{"formula": "orthorhombic SnCd2MgO4", "sg": "Imm2", "xc": "rev-vdW-DF2", "volume [Å³/atom]": 17}
{"formula": "triclinic C10H6Se2", "sg": "P-1", "xc": "r2SCAN+rVV10", "mean electron effective mass [m_e]": 1.35}